First-principles data

triclinic Br2CdCl2I2IrRb (P1, No. 1) by HSE06 => mean bond length at the I site for 2-fold coordination 2.807 Å